DFT results

Formula	Symmetry	System	Method	Net spin moment of the cell [μB]	Largest spin moment on one atom [μB]
monoclinic O8 Ti3 Zr1	P2	neutral V_{Ti} (site 1 of 3), 24-atom simulation cell	PBEsol	4	0.636
tetragonal silver tetrafluoroaurate (AgAuF4)	I4/mcm	neutral V_{Ag}, 24-atom simulation cell	vdW-DF-cx	0.981	0.206